First-principles data

formula & system & theory & remark & Franck–Condon relaxation energy in charge state +1 after a vertical transition from charge state 0 [eV] & mean number of phonons emitted (Huang–Rhys factor) on relaxing in charge state +1 from the charge 0 geometry & effective phonon energy at charge +1, +1/0 configuration coordinate [meV] & effective phonon energy at charge 0, +1/0 configuration coordinate [meV] & full width at half maximum of the emission band at 0 K for hole capture at charge 0 [eV] \\
\hline
ferroelectric orthorhombic HfO2 & H interstitial (H_i), spin-polarized, total moment 0 μB at charge state +1 and 1 μB at charge state 0 & r2SCAN meta-GGA & one charge is never the lowest (negative U); such values missed their lab check & 1.60 & 37 & 39 & 37 & 0.71 \\